First-principles data

tetragonal Ag<sub>4</sub>Sc<sub>4</sub>La<sub>5</sub> (space group I4/m)
functional: r2SCAN meta-GGA
formation energy: -0.12 eV per atom